First-principles data

HSE06 run on orthorhombic Mg4NiRh in No. 65 finished: formation energy = -0.34 eV/atom
r2SCAN run on orthorhombic KAu2 in No. 74 finished: formation energy = -0.25 eV/atom
AM05 run on cubic CaSiF6 in No. 225 finished: volume = 15.4 Å³/atom
r2SCAN run on monoclinic NaAlS2 in No. 15 finished: volume = 22.0 Å³/atom